Simulation summary

Vanadium substituting for Si in 4H-SiC (4H structure, k site of the Si sublattice, defect charge -1, 2 unpaired spins, 1E20 defects/cm3, scattering by free electrons and holes omitted, mean over crystal directions) was studied in HSE06 (partly with r2SCAN force constants) + T-matrix and Boltzmann transport (remark: the same calculation in r2SCAN missed its lab check on dopants that give free carriers; the defect's scattering is probably a little low; leaves out scattering by the defect's spin or reorientation; from a small supercell, whose images affect the defect strongly), where its relative decrease in lattice thermal conductivity κ$_{L}$ at 300 K equals 50 % and its 1/κ$_{defective}$ − 1/κ$_{pristine}$ at 300 K equals 2.2 m K/kW.